DFT results

Cr₅VTa₂Ti (space group R3̄m, rhombohedral) was studied in r2SCAN meta-GGA, where its mean atomic volume equals 13.7 Å^3/atom.
Sb₃S₄ (space group P2₁/m, monoclinic) was studied in r2SCAN+rVV10, where its ρ equals 4.55 g/cc, its decomposition energy (negative if stable) equals 33 meV per atom and its cohesive energy (E_coh) equals 3.23 eV/atom.
CBi2 (space group P2/m) was studied in r2SCAN+rVV10, where its ρ equals 9.00 g/cc, its decomposition energy (negative if stable) equals 39 meV per atom, its cohesive energy (E_coh) equals 4.23 eV/atom and its density of states at the Fermi energy equals 0.09 per eV per atom.
Within r2SCAN+U+rVV10, VLaF₇ (space group P1̄, triclinic) is found to have an E_form of -3.67 eV/atom.